Q: What does DFT (PBEsol) give for Ba$_2$CaB$_2$Se$_5$S (P1, triclinic) (remark: doubtful)?
A: The conduction-band effective mass is 0.88 m₀.

Task: estimate the DFT (r2SCAN) result for a neutral cobalt-on-chromium antisite defect (CoCr) in CrCo$_3$ (P4/mmm, tetragonal) (32-atom supercell, Co-rich conditions) (remark: doubtful).
Answer: defect formation energy -1.2 eV